Simulation summary

| Formula | System | Functional | Remark | Change in adsorption energy from the clean surface (positive if weaker) [eV] |
|---|---|---|---|---|
| MeCp-precovered Ru(0001) (1.9 ligands/nm²) with adsorbed NO | 1.59 nm² cell | r²SCAN+rVV10//rev-vdW-DF2 | the same calculation in rev-vdW-DF2 missed its lab check on clean surfaces; the clean surface's cell may differ in width | -0.15 |